DFT results

interstitial O in a-InGaZnO4 cooled at a rate of 270 K ps⁻¹, at a site where it rests at charge 0 as a peroxide ion, with O bonded to In at 2.18 Å, In at 2.21 Å, and O bonded to In at 2.11 Å | HISS (remark: a learned potential made the glass; not checked against measurements, and a related check on crystals missed; one site in one model) | trap depth Ec − Et (0/-2): 1.16 eV | trap level Et − Ev (0/-2): 2.41 eV
Mo-for-B substitution in a suspended h-BN monolayer | dielectric-dependent range-separated hybrid r2SCAN (remark: the conduction band edge is a weakly bound state; such values missed their lab check) | trap depth Ec − Et (+1/0): 5.85 eV